According to binary-encounter-Bethe (BEB) theory on Hartree-Fock orbitals with an ωB97M-V threshold, gaseous Al(NMe2) (name: (dimethylamido)aluminium) (remark: not checked against measurements) has a total electron-impact ionization cross section at 70 eV of 11.2 Å², a total electron-impact ionization cross section at 100 eV of 10.7 Å², a total electron-impact ionization cross section at 200 eV of 8.18 Å², a total electron-impact ionization cross section at 500 eV of 4.68 Å² and a total electron-impact ionization cross section at 1000 eV of 2.81 Å².
According to binary-encounter-Bethe (BEB) theory on Hartree-Fock orbitals with an ωB97M-V threshold, gaseous GeBr2 (name: dibromogermylene) (remark: not checked against measurements) has a total electron-impact ionization cross section at 70 eV of 11.4 Å², a total electron-impact ionization cross section at 100 eV of 10.5 Å², a total electron-impact ionization cross section at 200 eV of 7.73 Å², a total electron-impact ionization cross section at 500 eV of 4.27 Å² and a total electron-impact ionization cross section at 1000 eV of 2.52 Å².
At the binary-encounter-Bethe (BEB) theory on Hartree-Fock orbitals with an ωB97M-V threshold level, gaseous Rh(thd)(CO)2 (name: dicarbonyl(2,2,6,6-tetramethyl-3,5-heptanedionato)rhodium) (remark: not checked against measurements; Hartree-Fock's electronic state may differ from DFT's) shows a total electron-impact ionization cross section at 70 eV of 37.9 Å², a total electron-impact ionization cross section at 100 eV of 37.9 Å², a total electron-impact ionization cross section at 200 eV of 31.3 Å², a total electron-impact ionization cross section at 500 eV of 18.9 Å² and a total electron-impact ionization cross section at 1000 eV of 11.6 Å².
At the binary-encounter-Bethe (BEB) theory on Hartree-Fock orbitals with an ωB97M-V threshold level, gaseous HMe-amd (name: N,N'-dimethylacetamidine) (remark: not checked against measurements) shows a total electron-impact ionization cross section at 70 eV of 14.5 Å², a total electron-impact ionization cross section at 100 eV of 14.2 Å², a total electron-impact ionization cross section at 200 eV of 11.4 Å², a total electron-impact ionization cross section at 500 eV of 6.76 Å² and a total electron-impact ionization cross section at 1000 eV of 4.11 Å².
According to binary-encounter-Bethe (BEB) theory on Hartree-Fock orbitals with an ωB97M-V threshold, gaseous Pt(CO)2(OH2) (name: aquadicarbonylplatinum) (remark: not checked against measurements; Hartree-Fock's electronic state may differ from DFT's) has a total electron-impact ionization cross section at 70 eV of 13.7 Å², a total electron-impact ionization cross section at 100 eV of 13.8 Å², a total electron-impact ionization cross section at 200 eV of 11.6 Å², a total electron-impact ionization cross section at 500 eV of 7.18 Å² and a total electron-impact ionization cross section at 1000 eV of 4.45 Å².
According to binary-encounter-Bethe (BEB) theory on Hartree-Fock orbitals with an ωB97M-V threshold, gaseous BiPh3 (name: triphenylbismuth) (remark: not checked against measurements) has a total electron-impact ionization cross section at 70 eV of 42.4 Å², a total electron-impact ionization cross section at 100 eV of 40.9 Å², a total electron-impact ionization cross section at 200 eV of 31.9 Å², a total electron-impact ionization cross section at 500 eV of 18.5 Å² and a total electron-impact ionization cross section at 1000 eV of 11.2 Å².
According to binary-encounter-Bethe (BEB) theory on Hartree-Fock orbitals with an ωB97M-V threshold, gaseous As(iPr)Cl2 (name: dichloro(isopropyl)arsine) (remark: not checked against measurements) has a total electron-impact ionization cross section at 70 eV of 17.4 Å², a total electron-impact ionization cross section at 100 eV of 16.8 Å², a total electron-impact ionization cross section at 200 eV of 13.0 Å², a total electron-impact ionization cross section at 500 eV of 7.49 Å² and a total electron-impact ionization cross section at 1000 eV of 4.50 Å².
According to binary-encounter-Bethe (BEB) theory on Hartree-Fock orbitals with an ωB97M-V threshold, gaseous CH2FI (name: fluoroiodomethane) (remark: not checked against measurements) has a total electron-impact ionization cross section at 70 eV of 8.29 Å², a total electron-impact ionization cross section at 100 eV of 7.96 Å², a total electron-impact ionization cross section at 200 eV of 6.24 Å², a total electron-impact ionization cross section at 500 eV of 3.66 Å² and a total electron-impact ionization cross section at 1000 eV of 2.22 Å².